Within optB88-vdW, Ba2ScSr (space group No. 99) is found to have a bulk modulus of 14 GPa.

CuPdSr2 (space group No. 160) (-3% biaxial strain in the (11-20) plane, other dimensions held) was studied in DFT (r2SCAN), where its lowest optical phonon at the zone centre (negative if imaginary) equals 74.95 cm⁻¹.

MnSiO3 (manganese metasilicate) (space group No. 51) (on the lattice of CuSiO3) was studied in hybrid DFT (HSE06), where its largest spin moment on one atom equals 4.288 μB.

Within DFT (r2SCAN), ZrMo2SiC4 (space group P3m1) (-1% biaxial strain in the (10-10) plane) (remark: without LO-TO splitting) is found to have a top optical phonon of 781 cm-1.

AlIn2N3 (space group No. 164) (at 6 GPa) was studied in GLLB-SC, where its calculated band gap equals 2.35 eV.

ordered KAuI0.5Cl1.5 (space group No. 8) was studied in hybrid DFT (HSE06), where its calculated band gap equals 4.34 eV.

LiHfNO (space group Pmmn) was studied in DFT (r2SCAN), where its volume equals 10.7 Å³/atom.

BiCl6InRb2 (space group No. 146) was studied in DFT (r2SCAN), where its hole mass (harmonic mean over directions) equals 0.348 m_e.

ordered InP0.25As0.5Sb0.25 (space group No. 121) was studied in DFT (PBEsol) (remark: without LO-TO splitting), where its top optical phonon equals 305 cm-1.

Within DFT (PBEsol), Al2Ir5La (space group No. 139) is found to have a lowest optical phonon at the zone centre (negative if imaginary) of 76.06 cm⁻¹.

ordered Mg0.75Hg0.25O (space group No. 47) was studied in hybrid DFT (HSE06), where its energy of formation equals -2.02 eV/atom.

Within DFT (PBEsol), Cr2Pt6VW3 (space group No. 12) is found to have a bulk modulus of 275 GPa.

Within DFT (r2SCAN), GeHg2Te4 (space group No. 82) (+1.12% shear strain between [001] and [100]) is found to have an energy relative to the unstrained cell of 0.234 meV/atom and a shear stress of 0.201 GPa.

epsilon-Ag3Sn (+1.5% uniaxial strain along [010], other dimensions held) was studied in DFT (r2SCAN) (remark: without LO-TO splitting), where its top optical phonon equals 148 cm-1.

MgZn5S5Se (space group Cm) was studied in MVS, where its mean electron mass equals 0.23 m_e.

Within DFT (PBEsol), AgZnVO4 (space group I-4) (+1.6% biaxial strain in the (100) plane, other dimensions held) is found to have a calculated band gap of 2.08 eV.

Within DFT (r2SCAN), LiZrSe2 (space group P-3m1) (+0.75% uniaxial strain along [0001]) is found to have a lattice constant a of 3.739 Å, a lattice constant c of 6.717 Å, a density of 5.230 g/cm³, a mean distance to the nearest neighbour of 2.734 Å, a shortest distance from Li to its first shell of neighbours of 2.737 Å and a longest distance from Li to its first shell of neighbours of 2.737 Å.

Br2ClK3 (space group No. 164) was studied in DFT (r2SCAN), where its volume equals 34.4 Å³/atom.

BiIn2SbTe6 (space group No. 6) was studied in r²SCAN+D3(BJ), where its shortest distance from In to its first shell of neighbours equals 2.875 Å and its longest distance from In to its first shell of neighbours equals 3.147 Å.

Within r²SCAN+D4, InGaSSe2 (space group Cc) (remark: doubtful: it includes the strain energy of another functional's geometry) is found to have an energy of formation of -0.69 eV/atom.

Cl3In2Na (space group No. 71) was studied in BLYP (remark: doubtful: it relaxed to a cell whose proportions differ from the given one's by over 8%), where its volume equals 32.4 Å³/atom.

Within MACE-MPA-0 (machine-learned potential), La2NiAs2 (space group I4/mmm) is found to have a volume of 25.9 Å³/atom.

CS14 (space group No. 166) (at 3 GPa) was studied in vdW-DF-cx (remark: without LO-TO splitting), where its top optical phonon equals 1503 cm-1.

CdGa4P4Se (space group No. 160) was studied in DFT (PBEsol), where its volume equals 21.4 Å³/atom.

Within rev-vdW-DF2, Ag2InLaO4 (space group No. 164) (remark: doubtful) is found to have a hole mass (harmonic mean over directions) of 2.986 m_e.

ZnTlAlSe3Te (space group P1) (-1% biaxial strain in the (001) plane) was studied in GW (G₀W₀@r²SCAN), where its calculated smallest direct gap equals 1.490 eV.

Within DFT (r2SCAN), BiPO4 (bismuth phosphate) (space group No. 63) is found to have an energy of formation of -2.09 eV/atom. Experimentally, BiPO4 (monoclinic, P21/c) has a formation enthalpy of -1173 kJ/mol.

SiZrCN (space group R3m) (on the lattice of AlZrCN) was studied in DFT (PBEsol), where its density of states within about 0.2 eV of the Fermi level equals 0.328 states/eV per atom, its mean Fermi velocity equals 5.204 10⁵ m/s, its Drude plasma energy (mean over directions) equals 5.003 eV, its Drude plasma energy (in the basal plane) equals 4.763 eV, its Drude plasma energy (along c) equals 5.453 eV and its resistivity times mean free path, ρλ (mean over directions) equals 11.66 10⁻¹⁶ Ω m².

Cu3Mg2PtZn6 (space group No. 44) was studied in DFT (r2SCAN), where its mean distance from Cu to its 6 nearest neighbours equals 2.529 Å.

Mo3Ta2 (space group No. 166) was studied in DFT (r2SCAN) (remark: without LO-TO splitting), where its top optical phonon equals 244 cm-1.

Within PET-OMat-S (machine-learned potential), ordered LiBa0.5Ca0.5As (space group No. 164) is found to have an energy of formation of -1.02 eV/atom.

InAl2SbAs2 (space group Immm) was studied in PET-OMAD-S (machine-learned potential), where its energy of formation equals -0.07 eV/atom.